First-principles data

formula, system, method, remark, result
In_5 cluster supported on a MoTe2 monolayer, "lowest form found, unreacted with the surface", PBEsol, the same calculation in r2SCAN+rVV10 missed its lab check; the program warned about an electronic state, energy per atom to break the cluster up completely into isolated adatoms on the surface 0.58 eV; detachment energy of one atom to an isolated adatom 0.62 eV; cluster binding energy per atom with respect to atoms in vacuum (> 0 if bound) 1.87 eV; fragmentation energy into adsorbed clusters of 3 and 2 atoms 1.50 eV
Mg4 cluster adsorbed on the bare WC(0001) surface with W termination, "lowest form found, unreacted with the surface", RPBE, the same calculation in r2SCAN+rVV10 missed its lab check, energy per atom to break the cluster up completely into isolated adatoms on the surface 0.25 eV; per-atom energy with the bulk metal as zero -0.20 eV; cluster binding energy per atom with respect to atoms in vacuum (> 0 if bound) 1.53 eV; fragmentation energy into adsorbed clusters of 2 and 2 atoms 0.42 eV
Mg3 cluster adsorbed on clean TiN(100), "lowest form found, unreacted with the surface", RPBE, the same calculation in r2SCAN+rVV10 missed its lab check, energy per atom to break the cluster up completely into isolated adatoms on the surface 0.39 eV; detachment energy of one atom to an isolated adatom 0.68 eV; per-atom energy with the bulk metal as zero 0.71 eV; cluster binding energy per atom with respect to atoms in vacuum (> 0 if bound) 0.63 eV
Fe ad-cluster of 2 atoms on Pt(111), "lowest form found, unreacted with the surface", r2SCAN+rVV10, this method missed its lab check; includes a change of the slab's own moment; the program warned about an electronic state, energy per atom to break the cluster up completely into isolated adatoms on the surface -0.07 eV; detachment energy of one atom to an isolated adatom -0.13 eV; per-atom energy with the bulk metal as zero 0.27 eV; cluster binding energy per atom with respect to atoms in vacuum (> 0 if bound) 4.61 eV
a 4-atom Bi cluster on monolayer WS2, "lowest form found, unreacted with the surface", rev-vdW-DF2, the same calculation in r2SCAN+rVV10 missed its lab check, energy per atom to break the cluster up completely into isolated adatoms on the surface 2.08 eV; detachment energy of one atom to an isolated adatom 3.38 eV; cluster binding energy per atom with respect to atoms in vacuum (> 0 if bound) 2.41 eV; fragmentation energy into adsorbed clusters of 2 and 2 atoms 2.94 eV
6-atom Co nucleus on low-cristobalite SiO2(101) covered with 4.9 NH2 per nm², "lowest form found, unreacted with the surface", HSE06+D3(BJ)//r2SCAN+rVV10, "the same calculation in r2SCAN+rVV10 missed its lab check; may include a change of the surface itself; the program warned about an electronic state; the surface is metastable, as it has a lower form", energy per atom to break the cluster up completely into isolated adatoms on the surface 0.96 eV; cluster binding energy per atom with respect to atoms in vacuum (> 0 if bound) 1.87 eV
"Co_2/ZnO(10-10) (wurtzite, bare surface)", "lowest form found, unreacted with the surface", HSE06+D3(BJ)//r2SCAN+rVV10, the same calculation in r2SCAN+rVV10 missed its lab check; rests on an intact structure that is metastable against reacting with the surface, energy per atom to break the cluster up completely into isolated adatoms on the surface 0.04 eV; detachment energy of one atom to an isolated adatom 0.08 eV; cluster binding energy per atom with respect to atoms in vacuum (> 0 if bound) 2.06 eV
Fe ad-cluster of 5 atoms on Mo(110), "lowest form found, unreacted with the surface", r2SCAN+rVV10, this method missed its lab check, energy per atom to break the cluster up completely into isolated adatoms on the surface 0.31 eV; detachment energy of one atom to an isolated adatom 0.40 eV; per-atom energy with the bulk metal as zero 0.35 eV; cluster binding energy per atom with respect to atoms in vacuum (> 0 if bound) 4.54 eV; fragmentation energy into adsorbed clusters of 3 and 2 atoms 0.56 eV
"supported 3-atom Co cluster on β-Si3N4(0001), Si-H density 6.0 per nm² and NH density 6.0 per nm²", "lowest form found, including any reaction with the surface", r2SCAN+rVV10, "this method missed its lab check; it reacts with the surface, and a lower structure may well be missing", energy per atom to break the cluster up completely into isolated adatoms on the surface 1.16 eV; cluster binding energy per atom with respect to atoms in vacuum (> 0 if bound) 2.94 eV
Mg_2 on clean rutile TiO2(110), "lowest form found, unreacted with the surface", HSE06+D3(BJ)//r2SCAN+rVV10, the same calculation in r2SCAN+rVV10 missed its lab check; the program warned about an electronic state; depends on the slab's thickness, energy per atom to break the cluster up completely into isolated adatoms on the surface 0.48 eV; detachment energy of one atom to an isolated adatom 0.95 eV; cluster binding energy per atom with respect to atoms in vacuum (> 0 if bound) 2.27 eV
a 6-atom Sb cluster on monolayer 1T-HfS2, "lowest form found, unreacted with the surface", HSE06+D3(BJ)//r2SCAN+rVV10, the same calculation in r2SCAN+rVV10 missed its lab check, energy per atom to break the cluster up completely into isolated adatoms on the surface 1.77 eV; cluster binding energy per atom with respect to atoms in vacuum (> 0 if bound) 2.51 eV; fragmentation energy into adsorbed clusters of 4 and 2 atoms 1.51 eV
"a 3-atom Sn cluster on 4H-SiC(0001), with one H on each top Si atom", "lowest form found, unreacted with the surface", r2SCAN+rVV10, this method missed its lab check, energy per atom to break the cluster up completely into isolated adatoms on the surface 1.48 eV; detachment energy of one atom to an isolated adatom 2.58 eV; cluster binding energy per atom with respect to atoms in vacuum (> 0 if bound) 1.99 eV
Sb2 cluster adsorbed on clean InP(110), "lowest form found, unreacted with the surface", HSE06+D3(BJ)//r2SCAN+rVV10, the same calculation in r2SCAN+rVV10 missed its lab check, energy per atom to break the cluster up completely into isolated adatoms on the surface 0.38 eV; detachment energy of one atom to an isolated adatom 0.76 eV; cluster binding energy per atom with respect to atoms in vacuum (> 0 if bound) 2.53 eV
Ir4 cluster adsorbed on the clean (001) surface of monoclinic WO3, "lowest form found, unreacted with the surface", rev-vdW-DF2, the same calculation in r2SCAN+rVV10 missed its lab check; an atom lies within the surface, energy per atom to break the cluster up completely into isolated adatoms on the surface 1.22 eV; detachment energy of one atom to an isolated adatom 2.73 eV
"Mg_3/(2×1)-O/W(110) (θ_O = 0.5 ML, O at 3-fold hollow sites)", "lowest form found, including any reaction with the surface", r2SCAN+rVV10, "this method missed its lab check; it reacts with the surface, and a lower structure may well be missing", energy per atom to break the cluster up completely into isolated adatoms on the surface 0.34 eV; per-atom energy with the bulk metal as zero -0.58 eV; cluster binding energy per atom with respect to atoms in vacuum (> 0 if bound) 2.40 eV
a 3-atom Sn cluster on Rh(111), "lowest form found, unreacted with the surface", RPBE, the same calculation in r2SCAN+rVV10 missed its lab check, energy per atom to break the cluster up completely into isolated adatoms on the surface 0.04 eV; detachment energy of one atom to an isolated adatom 0.05 eV; cluster binding energy per atom with respect to atoms in vacuum (> 0 if bound) 4.12 eV